| formula | case | theory | remark | result |
|---|---|---|---|---|
| the gas-phase ligand exchange CuI + AlH(CH3)2 → CuH + Al(CH3)2I | - | ωB97X-D3(BJ) | - | Cu-H distance (new bond, first product) 1.49 Å; MBO(Cu–H) for the new bond in the first product 1.02; q_Hirshfeld(Cu) in product 1 0.20 e; r(Al–I) for the bond formed in the second product 2.47 Å; MBO(Al–I) for the new bond in the second product 1.13; Hirshfeld (stockholder) charge on the second product's Al atom 0.53 e |
| bare Pt(111) | Cl atom (bonded to 3 Pt of the surface) of the adsorbed product of the step BCl3 → BCl2* + Cl*, coverage 0.94 per nm² | PBEsol ΔSCF on r2SCAN+rVV10 geometries | not checked against measurements; the program warned about the relaxation's electronic state; the product may have lower forms | Cl 2p3/2 binding energy shift relative to Cl bonded to B in gas-phase BCl3 (work function of the adsorbate-free surface added) -2.43 eV |
| RhCl2 on the Al/Rh-terminated (110) surface of RhAl at an initial I coverage of 4.9 atoms nm⁻² | 1.01 nm² cell | RPBE//rev-vdW-DF2 | the same calculation in rev-vdW-DF2 missed its lab check on clean surfaces | formation energy referenced to solid Rh and gas-phase HCl and H2 0.38 eV; coverage-induced change in adsorption energy from the clean surface (positive if weaker) 1.35 eV |
| Si(001)–SiO2 interface subjected to a biaxial compression of 1.5% | Si atom (bonded to 1 O at 1.62 Å and 3 Si at 2.30 to 2.31 Å; bonded to the added O; 7.4 Å into the Si from the interface) at interstitial O (charge 0; 8.1 Å into the Si from the interface) in a stack | PBEsol ΔSCF on HSE06 geometries | atoms' shifts narrowly missed their lab check; one small model of the interface; the frozen core made Si's shifts 12% too large in test molecules | change in the same atom's Si 2p binding energy on introducing the defect 0.47 eV; initial-state term of ΔEB(Si 2p) relative to the same atom in the defect-free model 0.20 eV; Si 2p chemical shift due to final-state effects, relative to the same atom in the defect-free system 0.27 eV |